| Compound | System | Theory | Mean distance from N to 3 N neighbours (for the defect's N) [Å] | Net spin moment [μB] |
|---|---|---|---|---|
| h-BN | nitrogen-on-boron antisite defect (N_{B}), at the measured lattice, charge +2, D3h symmetry | DFT (r2SCAN) | 1.348 | 0 |